Calculations on MnPdSi in Pnma, No. 62 with r²SCAN yield a ħω_p of 3.34 eV, a Fermi velocity v_F (rms) of 4.42 ×10⁵ m/s, a bulk resistivity × electron mean free path of 23.3 ×10⁻¹⁶ Ω m², a lowest plasma frequency ω_p of 3.25 eV, a maximum plasma frequency of 3.46 eV and a resistivity–mean free path product along the best axis of 21.5 ×10⁻¹⁶ Ω m².
With r²SCAN, we obtain for CaNiIn in C2/m, No. 12 a ħω_p of 3.78 eV, a Fermi velocity v_F (rms) of 5.03 ×10⁵ m/s, a bulk resistivity × electron mean free path of 18.9 ×10⁻¹⁶ Ω m², a lowest plasma frequency ω_p of 2.72 eV, a maximum plasma frequency of 4.52 eV and a resistivity–mean free path product along the best axis of 13.5 ×10⁻¹⁶ Ω m².
Calculations on ScHfFe2 in Fm-3m, No. 225 with r²SCAN yield a ħω_p of 3.56 eV, a Fermi velocity v_F (rms) of 2.60 ×10⁵ m/s and a bulk resistivity × electron mean free path of 11.1 ×10⁻¹⁶ Ω m².
With r²SCAN, we obtain for Ti3MnRh2Al3 in P-62m, No. 189 a ħω_p of 2.63 eV, a Fermi velocity v_F (rms) of 2.88 ×10⁵ m/s, a bulk resistivity × electron mean free path of 22.7 ×10⁻¹⁶ Ω m², a lowest plasma frequency ω_p of 2.39 eV, a maximum plasma frequency of 3.05 eV and a resistivity–mean free path product along the best axis of 17.1 ×10⁻¹⁶ Ω m².
With r²SCAN, we obtain for Zr2Rh2Sn in P4/mbm, No. 127 a ħω_p of 3.30 eV, a Fermi velocity v_F (rms) of 4.11 ×10⁵ m/s, a bulk resistivity × electron mean free path of 21.7 ×10⁻¹⁶ Ω m², a lowest plasma frequency ω_p of 2.65 eV, a maximum plasma frequency of 4.32 eV and a resistivity–mean free path product along the best axis of 15.7 ×10⁻¹⁶ Ω m².
With r²SCAN, we obtain for Ti4ZnIn3 in P4/mmm, No. 123 a ħω_p of 3.48 eV, a Fermi velocity v_F (rms) of 4.27 ×10⁵ m/s, a bulk resistivity × electron mean free path of 18.3 ×10⁻¹⁶ Ω m², a lowest plasma frequency ω_p of 1.47 eV, a maximum plasma frequency of 4.13 eV and a resistivity–mean free path product along the best axis of 12.9 ×10⁻¹⁶ Ω m².
With r²SCAN, we obtain for HfTiSn in P-62m a ħω_p of 2.52 eV, a Fermi velocity v_F (rms) of 3.16 ×10⁵ m/s, a bulk resistivity × electron mean free path of 25.2 ×10⁻¹⁶ Ω m², a lowest plasma frequency ω_p of 1.49 eV, a maximum plasma frequency of 3.82 eV and a resistivity–mean free path product along the best axis of 10.8 ×10⁻¹⁶ Ω m².
With r²SCAN, we obtain for Ba3Ga2GeSi in Imm2, No. 44 a ħω_p of 2.17 eV, a Fermi velocity v_F (rms) of 4.07 ×10⁵ m/s, a bulk resistivity × electron mean free path of 43.7 ×10⁻¹⁶ Ω m², a lowest plasma frequency ω_p of 0.73 eV, a maximum plasma frequency of 3.03 eV and a resistivity–mean free path product along the best axis of 23.7 ×10⁻¹⁶ Ω m².
With r²SCAN, we obtain for TiAsTe in Immm, No. 71 a ħω_p of 1.61 eV, a Fermi velocity v_F (rms) of 4.34 ×10⁵ m/s, a bulk resistivity × electron mean free path of 86.4 ×10⁻¹⁶ Ω m², a lowest plasma frequency ω_p of 1.25 eV, a maximum plasma frequency of 1.98 eV and a resistivity–mean free path product along the best axis of 60.3 ×10⁻¹⁶ Ω m².
Calculations on Zn3Ga in Pm-3m, No. 221 with r²SCAN yield a ħω_p of 11.48 eV, a Fermi velocity v_F (rms) of 16.5 ×10⁵ m/s and a bulk resistivity × electron mean free path of 6.28 ×10⁻¹⁶ Ω m².
With r²SCAN, we obtain for YAu2In4 in P2_1/m, No. 11 a ħω_p of 3.58 eV, a Fermi velocity v_F (rms) of 6.52 ×10⁵ m/s, a bulk resistivity × electron mean free path of 26.5 ×10⁻¹⁶ Ω m², a lowest plasma frequency ω_p of 3.05 eV, a maximum plasma frequency of 4.28 eV and a resistivity–mean free path product along the best axis of 19.0 ×10⁻¹⁶ Ω m².
Calculations on Mg2RhIn2 in I4_1/amd, No. 141 with r²SCAN yield a ħω_p of 5.80 eV, a Fermi velocity v_F (rms) of 7.90 ×10⁵ m/s, a bulk resistivity × electron mean free path of 12.3 ×10⁻¹⁶ Ω m², a lowest plasma frequency ω_p of 4.43 eV, a maximum plasma frequency of 6.38 eV and a resistivity–mean free path product along the best axis of 10.5 ×10⁻¹⁶ Ω m².